Calculated properties

| crystal | space group | method | remark | result |
|---|---|---|---|---|
| IrCoCu₂S₄ | Pm, monoclinic | DFT-r2SCAN | - | ΔEf -0.40 eV/atom |
| Sn₂Cd₂S₃Se | Cm, monoclinic | DFT-r2SCAN | doubtful: the gap is so narrow that the bands may be crossed or inverted | theoretical minimum direct energy gap 0.821 eV |